| compound | space group | theory | theoretical band gap [eV] |
|---|---|---|---|
| MgHgSn2F6 | C2/c | r²SCAN | 3.04 |
| Na2Bi2Ga2O7 | P-3 | r²SCAN | 3.45 |